Simulation summary

formula & symmetry & method & electron-phonon coupling λ \\
\hline
Lu$_2$LiS$_3$ & Immm & linear response in PBEsol & 0.32 \\
TcSc$_2$ & I4/mmm & linear response in PBEsol & 0.80 \\
ZrCu2Cd & Fm-3m & linear response in r²SCAN & 0.25 \\
PdLi$_2$H$_3$ & Immm & linear response in PBEsol & 0.70 \\
Tl$_2$LaSr & Fm$\bar{3}$m & linear response in PBEsol & 0.79 \\
AlLa & Cmcm & linear response in PBEsol & 0.28 \\
Co$_2$MoNb$_2$Ta & Fmm2 & linear response in PBEsol & 0.51 \\
Tl$_3$Th & Pm$\bar{3}$m & linear response in PBEsol & 0.40 \\
BeThLaSi$_3$ & Imm2 & linear response in PBEsol & 0.23 \\
SnAlBa & P$\bar{6}$m2 & linear response in PBEsol & 0.80 \\
Ti$_3$PtN$_2$ & P6$_3$/mmc & linear response in PBEsol & 0.43 \\
Ti$_2$LiS$_4$ & C2/m & linear response in PBEsol & 0.38 \\